Computed values

Compound  Symmetry  System  Theory  Computed maximum bandgap in the neighbourhood of the Fermi energy [eV]  Computed energy separation between the highest filled and lowest empty states [eV]  lab value
In5Al2P6As  Imm2  Zn substituting for Al (next to 4 P), 1 in 4  GGA-PBE  0.726  0.000  -
AgGeLa3S7  #173  neutral silver-on-sulfur antisite (AgS) (site 2 of 3), cell size N_atoms = 24  GGA-PBE  1.366  0.000  undoped AgGeLa3S7 (hexagonal, P63): band gap = 2.5 eV
LiOH  P4/nmm  neutral Li vacancy, 48-atom cell  PBE+D3(BJ)  4.412  0.000  -
zincblende zinc telluride  -  selenium substituting for tellurium (SeTe), 1 of 16 replaced  HSE06@PBE  2.294  2.294  undoped ZnTe (F-43m): band gap = 2.26 eV (298 K)
Li2PdO2  Immm  -  GGA-PBEsol  0.987  0.987  -
zirconium(IV) nitride  #141  -  HSEsol  1.544  1.544  Zr3N4 (cubic Th3P4 type, I-43d): band gap = 1.6 eV (direct; spectroscopy combined with theory, soft X-ray spectroscopy)
O6SnTi2  #5  -  HSEsol  5.305  5.305  -
GeSb2Se4  #160  -  SCAN  0.350  0.350  -
Ge4SSeTe2  #6  neutral selenium-on-tellurium antisite (SeTe) (site 1 of 2), (010) biaxial strain ε = -1.5% (indexed on the ordered crystal's axes), 32 atoms per cell  r²SCAN  0.236  0.236  -
Pb6SeS5  C2/m  Bi substituting for Pb (site 1 of 2), 5.56% Bi  GGA-PBE  0.457  0.000  -
Ba3GeO5  #140  neutral oxygen vacancy defect (VO) (next to 1 Ge), cell size N_atoms = 36  r²SCAN  3.663  3.663  -
LiAuS  Fddd  -  HSE06@PBE  2.132  2.132  -